Simulation summary

* monoclinic AlNbO4: r2SCAN meta-GGA calculated band gap 4.02 eV
* UCl4F in I4/m, #87, (1 0 0) facet: r2SCAN+rVV10 E_surf 0.11 J/m^2
* Th2Pt2Au in P4/mbm: r2SCAN meta-GGA formation energy per atom -1.17 eV/atom
* Ti4AlGe7 in I-4m2, #119: r2SCAN meta-GGA V/N 15.9 Å³ per atom
* Ga4AlSb5 in R3m, neutral Ga vacancy, Ga-rich: r2SCAN+rVV10 energy of formation 2.23 eV
* Hf(CN2)2 in Pbcn: r2SCAN meta-GGA formation energy per atom -0.63 eV/atom
* Li2CuGa3 in C2/c, #15: r2SCAN meta-GGA V/N 15.0 Å³ per atom
* Hf3AlN in Cmcm, #63, (0 0 1) facet: r2SCAN meta-GGA E_surf 2.13 J/m^2
* perovskite GdVO3: r2SCAN+U formation energy per atom -3.23 eV/atom
* AgCd2GaS4 in I-42m, #121: r2SCAN+rVV10 hydrogenic donor ionization energy E_D 30.0 meV, a_B* of a hydrogen-like donor 26.7 Å, static relative permittivity ε_r screening a point charge 9.0
* ZrCoBi in F-43m: r2SCANh formation energy per atom -0.38 eV/atom
* Na3U4O12 in Im-3, #204: r2SCAN meta-GGA mass density 7.15 g cm⁻³, decomposition energy (negative if stable) 15 meV/atom, crystal binding energy relative to isolated atoms 6.28 eV/atom, Fermi-level density of states 0.89 per eV per atom
* Gd2Ni3Si in P6_3/mmc, #194: r2SCAN+rVV10 shear modulus G 63 GPa, Young's modulus of elasticity 162 GPa
* Sc6Al2O in Fm-3m, #225: r2SCAN meta-GGA bulk modulus K 84 GPa
* TaGe in P213: DFT-LDA formation energy per atom -0.37 eV/atom
* Mo4O11 in P2_1/c, #14: r2SCAN meta-GGA formation energy per atom -2.11 eV/atom [expt.: formation enthalpy = -2834 kJ/mol (mP60, single crystal, 298.15 K, derived from peritectic phase equilibrium)]